Simulation summary

r²SCAN predicts that Zr at the Σ13 (510)[001] STGB in bcc Mo (solute concentration at the boundary of 1 atom/0.76 nm²) (remark: this method missed its lab check) has a ΔE_seg for the most stable segregation site, bulk Mo substitutional reference (negative = attractive) of -1.27 eV.